Crystal, Symmetry, Theory, Result
PbSnBrCl3, Cmcm, r2SCAN+rVV10, in-plane electron effective mass 0.28 m_0; electron density-of-states effective mass 2.0 m_0; effective density of states in the conduction band at 300 K 7.2e+19 cm⁻³; energy difference between the first and second conduction bands 0.99 eV; effective hole mass 0.73 m_0; hole mass mh along the layers 0.49 m_0
TiGaI4, #12, r2SCAN+U+rVV10, in-plane electron effective mass 2.8 m_0; electron density-of-states effective mass 6.5 m_0; effective density of states in the conduction band at 300 K 4.2e+20 cm⁻³; energy separation to the next conduction band of the same spin 0.11 eV; effective hole mass 0.37 m_0; hole mass mh along the layers 0.28 m_0
Sn2HfF8, #12, r2SCAN+rVV10, in-plane electron effective mass 1.8 m_0; electron density-of-states effective mass 4.2 m_0; effective density of states in the conduction band at 300 K 2.2e+20 cm⁻³; energy difference between the first and second conduction bands 0.21 eV; effective hole mass 1.9 m_0; hole mass mh along the layers 1.5 m_0
ZnPb2O2Br2, #12, r2SCAN+rVV10, in-plane electron effective mass 0.33 m_0; electron density-of-states effective mass 0.78 m_0; effective density of states in the conduction band at 300 K 1.7e+19 cm⁻³; energy difference between the first and second conduction bands 0.59 eV; effective hole mass 0.93 m_0; hole mass mh along the layers 0.82 m_0
C7H4AgNO2S2, #14, r2SCAN+rVV10, in-plane electron effective mass 2.1 m_0; electron density-of-states effective mass 2.5 m_0; effective density of states in the conduction band at 300 K 9.8e+19 cm⁻³; energy difference between the first and second conduction bands 0.06 eV; effective hole mass 3.4 m_0; hole mass mh along the layers 2.3 m_0
AlSb2Te2BrCl4, #15, r2SCAN+rVV10, in-plane electron effective mass 0.15 m_0; electron density-of-states effective mass 0.69 m_0; effective density of states in the conduction band at 300 K 1.4e+19 cm⁻³; energy difference between the first and second conduction bands 0.47 eV; effective hole mass 0.85 m_0; hole mass mh along the layers 0.57 m_0
N2TeS2, #12, r2SCAN+rVV10, in-plane electron effective mass 0.17 m_0; electron density-of-states effective mass 0.73 m_0; effective density of states in the conduction band at 300 K 1.6e+19 cm⁻³; energy difference between the first and second conduction bands 0.86 eV; effective hole mass 1.1 m_0; hole mass mh along the layers 0.70 m_0
PbS2H2, #6, r²SCAN, in-plane electron effective mass 0.19 m_0; electron density-of-states effective mass 0.46 m_0; effective density of states in the conduction band at 300 K 7.9e+18 cm⁻³; energy difference between the first and second conduction bands 1.35 eV; effective hole mass 0.48 m_0; hole mass mh along the layers 0.37 m_0
C19H12CoN4O4, #9, r2SCAN+rVV10, in-plane electron effective mass 2.9 m_0; electron density-of-states effective mass 2.0 m_0; effective density of states in the conduction band at 300 K 6.9e+19 cm⁻³; energy separation to the next conduction band of the same spin 0.01 eV; E_CBM(opposite spin) − E_CBM 0.10 eV; effective hole mass 44 m_0
NbO2Cl, Pnma, r2SCAN+rVV10, in-plane electron effective mass 0.61 m_0; electron density-of-states effective mass 1.5 m_0; effective density of states in the conduction band at 300 K 4.8e+19 cm⁻³; energy difference between the first and second conduction bands 0.00 eV; effective hole mass 3.0 m_0; hole mass mh along the layers 3.3 m_0
SbP5O15, P21/m, r2SCAN+rVV10, in-plane electron effective mass 0.60 m_0; electron density-of-states effective mass 1.4 m_0; effective density of states in the conduction band at 300 K 4.1e+19 cm⁻³; energy difference between the first and second conduction bands 0.37 eV; density of states effective mass of holes 24 m_0; Nv at 300 K 2.9e+21 cm⁻³
NH4SnSO4F, #14, r2SCAN+rVV10, in-plane electron effective mass 0.82 m_0; electron density-of-states effective mass 1.4 m_0; effective density of states in the conduction band at 300 K 4.3e+19 cm⁻³; energy difference between the first and second conduction bands 0.00 eV; effective hole mass 7.0 m_0; hole mass mh along the layers 5.1 m_0
MnOSe, #62, r2SCAN+rVV10, in-plane electron effective mass 0.68 m_0; electron density-of-states effective mass 1.9 m_0; effective density of states in the conduction band at 300 K 6.6e+19 cm⁻³; energy separation to the next conduction band of the same spin 0.03 eV; effective hole mass 0.54 m_0; hole mass mh along the layers 0.36 m_0
YS2Cl2, #2, r2SCAN+rVV10, in-plane electron effective mass 8.9 m_0; electron density-of-states effective mass 11 m_0; effective density of states in the conduction band at 300 K 9.7e+20 cm⁻³; energy difference between the first and second conduction bands 1.76 eV; effective hole mass 10 m_0; hole mass mh along the layers 10 m_0
VInBeF6, #1, r2SCAN+U+rVV10, in-plane electron effective mass 30 m_0; electron density-of-states effective mass 16 m_0; effective density of states in the conduction band at 300 K 1.6e+21 cm⁻³; energy separation to the next conduction band of the same spin 1.63 eV; E_CBM(opposite spin) − E_CBM 1.27 eV; effective hole mass 6.8 m_0
MnN2Br2, C2/m, r2SCAN+rVV10, in-plane electron effective mass 3.7 m_0; electron density-of-states effective mass 11 m_0; effective density of states in the conduction band at 300 K 8.7e+20 cm⁻³; energy separation to the next conduction band of the same spin 0.00 eV; effective hole mass 2.6 m_0; hole mass mh along the layers 1.7 m_0